When monoclinic MgSbO₂Cl (P2₁/m) is calculated with r²SCAN+rVV10, the electron effective mass is 0.86 m_e.

We ran DFT (r2SCAN) on Pt9AuAl2 (P4/mmm) and found that its shear modulus is 69.0 GPa, its Young's modulus is 189 GPa, its Poisson ratio is 0.37, its density is 18.4 g/cm³, its hydrostatic bulk modulus is 241 GPa and its universal anisotropy index is 0.44.

We ran DFT (r2SCAN) on trigonal LaMgZn₂Ga₂ (P3̄m1) and found that its absorption of a small sphere in water (400 to 700 nm) is 12 μm²/μm³ and its absorption of a small sphere in water (700 to 1350 nm) is 4.6 μm²/μm³.

We ran DFT (r2SCAN) on orthorhombic Y₃RhPt₂ (Cmmm) and found that its mean Bader basin volume (Y) is 14.4 Å³, its mean Bader basin volume (Rh) is 25.7 Å³ and its mean Bader basin volume (Pt) is 27.7 Å³.

When cubic Ni₄AuSe₈ (F4̄3m) is calculated with DFT (r2SCAN), the states at the Fermi level per eV per atom of its element (Ni 3d) is 0.68, the states at the Fermi level per eV per atom of its element (Au 5d) is 0.21 and the states at the Fermi level per eV per atom of its element (Se 4p) is 0.59.

We ran r²SCAN+rVV10 on triclinic C₁₇H₁₁BCl₂F₂N₂O₂ (P1̄) and found that its mean Bader basin volume (F) is 16.1 Å³.

We ran r²SCAN+U on Ag2ZnFeF7 (Imma) and found that its electrons per atom (filled shells, F 2p) is 5.7 and its band centre from the valence band top (filled shells, F 2p) is -4.47 eV.

We ran DFT (r2SCAN) on YTaSi (P4/nmm) and found that its electrons per atom (filled shells, Y 4d) is 2.1, its band centre from the Fermi level (filled shells, Y 4d) is -1.89 eV, its electrons per atom (filled shells, Ta 5d) is 4.1, its band centre from the Fermi level (filled shells, Ta 5d) is -2.04 eV, its electrons per atom (filled shells, Si 3p) is 3.1 and its band centre from the Fermi level (filled shells, Si 3p) is -2.67 eV.

We ran r²SCAN+rVV10 on monoclinic TlPbGeTe₃ (P2₁/m) and found that its band centre from the Fermi level (filled shells, Te 5p) is -2.55 eV.

We ran r²SCAN+rVV10 on CsHg2AlS4 (I222) and found that its volume is 28 Å³/atom.

When hexagonal Hf₂CoAs₂ (P6₃/mmc) is calculated with DFT (r2SCAN), the states at Fermi level with spin-orbit coupling is 0.27 per eV per atom.

When monoclinic Ba₆AsS₃Cl₂ (C2/m) is calculated with r²SCAN+rVV10, the nearest neighbours (Ba–S) is 3.14 Å, the nearest neighbours (Ba–As) is 3.21 Å and the nearest neighbours (Ba–Cl) is 3.28 Å.

When hexagonal Ba₂SrAg₆ (P6/mmm) is calculated with DFT (r2SCAN), the resistivity times mean free path along worst axis is 33.1 ×10⁻¹⁶ Ω m².

When GaZr4N2S (P-6m2) is calculated with DFT (r2SCAN), the unscreened plasma energy of free electrons is 4.09 eV, the least unscreened plasma energy over polarisations is 2.30 eV, the lowest plasmon is 16.22 eV, the plasmonic quality −ε1/ε2 at 633 nm is 0.07, the sunlight absorbed by an opaque piece is 41 % and the daylight through a 10 nm film is 26 %.

When tetragonal Mg₂AgSn (P4/mmm) is calculated with DFT (r2SCAN), the calculated band gap with spin-orbit coupling is 0.00 eV.

When SrIrPtGa2 (P4/nmm) is calculated with DFT (r2SCAN), the bulk modulus is 113 GPa.

We ran r²SCAN+U on tetragonal BiSnMoO₆ (P4₂nm) and found that its volume is 13 Å³/atom.

We ran DFT (r2SCAN) on orthorhombic TaMoNi₆ (Pmm2) and found that its reflectance (450 nm) is 61 %, its reflectance (550 nm) is 60 %, its reflectance (633 nm) is 60 % and its reflectance (650 nm) is 60 %.

We ran DFT (r2SCAN) on cubic RhPdCuSb (F4̄3m) and found that its formation energy is -0.3 eV/atom.

When tetragonal Hf₃Pd₅ (P4/mmm) is calculated with DFT (r2SCAN), the elastic constant (C11) is 220 GPa, the elastic constant (C12) is 168 GPa, the elastic constant (C13) is 123 GPa, the elastic constant (C33) is 275 GPa, the elastic constant (C44) is 55.0 GPa and the elastic constant (C66) is 98.0 GPa.

When ThRu3C (Pm-3m) is calculated with DFT (r2SCAN), the mean Bader basin volume (Th) is 18.4 Å³, the mean Bader basin volume (Ru) is 15.9 Å³ and the mean Bader basin volume (C) is 8.3 Å³.

We ran DFT (r2SCAN) on cubic WFeSi (F4̄3m) and found that its mean Bader charge (W) is 0.81 e, its mean Bader charge (Fe) is -0.74 e and its mean Bader charge (Si) is -0.07 e.

When La2Au3ZnAl4 (P-4m2) is calculated with DFT (r2SCAN), the electrons per atom (filled shells, La 5d) is 2.3, the band centre from the Fermi level (filled shells, La 5d) is -2.18 eV, the electrons per atom (filled shells, La 4f) is 0.1, the band centre from the Fermi level (filled shells, La 4f) is -1.82 eV, the electrons per atom (filled shells, Au 5d) is 9.5 and the band centre from the Fermi level (filled shells, Au 5d) is -5.42 eV.

When rhombohedral Ca₄ZrTa₃N₈ (R3̄m) is calculated with DFT (r2SCAN), the electrons per atom (filled shells, Zr 4d) is 2.2, the band centre from the Fermi level (filled shells, Zr 4d) is -4.72 eV, the electrons per atom (filled shells, Ta 5d) is 2.9, the band centre from the Fermi level (filled shells, Ta 5d) is -4.83 eV, the electrons per atom (filled shells, N 2p) is 4.4 and the band centre from the Fermi level (filled shells, N 2p) is -4.59 eV.